Calculated properties

PBEsol predicts that YNiSi [#109] has a formation energy from the elements of -0.85 eV/atom.